formula & system & functional & remark & result \\
\hline
a-In–Ga–Zn–O with cation ratio In:Ga:Zn = 2:1:2 & O atom (bonded to 2 In and 2 Zn at 1.96 to 2.15 Å), sample 7, generated by quenching, no defect introduced & HSE06 on r2SCAN geometries & such values missed their lab check; a learned potential made the glass & nuclear quadrupole coupling constant C_Q of ¹⁷O -1.78 MHz \\
amorphous In-Ga-O with In:Ga = 1:5 & O atom (bonded to 3 Ga; 3.98 Å from the defect) at interstitial H (charge -1; as a hydroxyl; nearest metals Ga at 2.4 Å, Ga at 2.5 Å, In at 2.6 Å, Ga at 3.0 Å and Ga at 3.1 Å) & r2SCAN meta-GGA & such values missed their lab check; a learned potential made the glass; metals trap two of the electrons, and in HSE06 such forms are almost never as stable as charge +1 & nuclear quadrupole coupling constant C_Q of ¹⁷O 5.58 MHz; EFG asymmetry parameter η 0.32 \\
a-In–Ga–Zn–O with cation ratio In:Ga:Zn = 1:3:6 & O atom (bonded to 1 In, 1 Ga and 1 Zn; to 1 In, 1 Ga and 2 Zn without the defect; 2.62 Å from the defect) at an O vacancy holding one H (charge -1; as H on metal; the missing O was bonded to 3 In and 1 Zn; nearest metals In at 2.1 Å, Zn at 2.3 Å, In at 2.4 Å, In at 2.4 Å and In at 3.1 Å) & r2SCAN meta-GGA & such values missed their lab check; a learned potential made the glass; it may ionize in a larger cell; metals trap two of the electrons, and in HSE06 such forms are almost never as stable as charge +1 & nuclear quadrupole coupling constant C_Q of ¹⁷O 3.71 MHz; EFG asymmetry parameter η 0.27 \\
a-In–Ga–Zn–O with cation ratio In:Ga:Zn = 3:1:1 & O atom (bonded to 2 In and 2 Zn; 2.97 Å from the defect) at an O vacancy (charge +2; the missing O was bonded to 3 In; nearest metals In at 2.4 Å, In at 2.5 Å, In at 3.0 Å, Zn at 3.1 Å and In at 3.2 Å) & r2SCAN meta-GGA & such values missed their lab check; a learned potential made the glass & nuclear quadrupole coupling constant C_Q of ¹⁷O 2.58 MHz; EFG asymmetry parameter η 0.34 \\
a-In–Ga–Zn–O with cation ratio In:Ga:Zn = 1:3:2 & O atom (bonded to 1 In, 1 Ga and 2 Zn; 3.71 Å from the defect) at an O vacancy holding two H (charge +2; as one H on metal and a hydroxyl; the missing O was bonded to 1 Ga and 3 Zn; nearest metals Zn at 1.8 Å, Zn at 1.9 Å, Ga at 2.2 Å, Zn at 2.9 Å and Ga at 3.3 Å) & LAK on r2SCAN geometries & such values missed their lab check; a learned potential made the glass & nuclear quadrupole coupling constant C_Q of ¹⁷O 2.18 MHz \\
a-In–Ga–Zn–O with cation ratio In:Ga:Zn = 2:1:3 & O atom (bonded to 2 In, 1 Ga and 1 Zn; to 2 In, 1 Ga and 2 Zn without the defect; 2.77 Å from the defect) at an O vacancy holding one H (charge -1; as H on metal; the missing O was bonded to 1 In and 2 Zn; nearest metals Zn at 1.2 Å, In at 1.8 Å, Zn at 2.0 Å, Zn at 3.2 Å and Zn at 3.3 Å) & LAK on r2SCAN geometries & such values missed their lab check; a learned potential made the glass; it may ionize in a larger cell; metals trap two of the electrons, and in HSE06 such forms are almost never as stable as charge +1 & nuclear quadrupole coupling constant C_Q of ¹⁷O -1.24 MHz \\
amorphous In-Zn-O with In:Zn = 2:1 & O atom (bonded to 4 In; 3.26 Å from the defect) at interstitial H (charge -1; as H on metal; nearest metals In at 1.8 Å, In at 1.9 Å, Zn at 2.6 Å, In at 3.2 Å and Zn at 3.5 Å) & r2SCAN meta-GGA & such values missed their lab check; a learned potential made the glass; usually not the lowest form at this charge & nuclear quadrupole coupling constant C_Q of ¹⁷O 1.57 MHz; EFG asymmetry parameter η 0.46 \\
amorphous Ga-Zn oxide (Ga:Zn = 1:5) & O atom (bonded to 4 Zn; 3.15 Å from the defect) at interstitial H (charge +1; as a hydroxyl; nearest metals Zn at 2.3 Å, Zn at 2.5 Å, Zn at 2.5 Å, Zn at 2.6 Å and Zn at 2.7 Å) & HSE06 on r2SCAN geometries & such values missed their lab check; a learned potential made the glass & nuclear quadrupole coupling constant C_Q of ¹⁷O -1.68 MHz \\